Computed values

## NaAuS [Cmcm, #63]
r²SCAN results
mass per unit volume: 6.010 g cm⁻³
average nearest-neighbour interatomic distance: 2.482 Å
lattice parameter a: 5.520 Å
b: 6.933 Å
cell parameter along the c axis: 7.278 Å
average distance from the Na site to its 13 nearest neighbors: 3.403 Å

## CdSm$_2$Y [P4mm, #99]
GGA-PBEsol results
mass per unit volume: 6.918 g cm⁻³
average nearest-neighbour interatomic distance: 3.298 Å
lattice parameter a: 3.702 Å
cell parameter along the c axis: 8.795 Å
average distance from the Cd site to its 12 nearest neighbors: 3.379 Å

## Ag2InGaSe4 [I-4]
HSE results
mass per unit volume: 5.576 g cm⁻³
average nearest-neighbour interatomic distance: 2.509 Å
lattice parameter a: 6.092 Å
cell parameter along the c axis: 11.49 Å
average distance from the Ga site to its 4 nearest neighbors: 2.426 Å

## NaTlS [P3m1, #156]
r²SCAN results
mass per unit volume: 5.270 g cm⁻³
average nearest-neighbour interatomic distance: 2.769 Å
lattice parameter a: 4.085 Å
cell parameter along the c axis: 5.656 Å
average distance from the Na site to its 3 nearest neighbors: 2.731 Å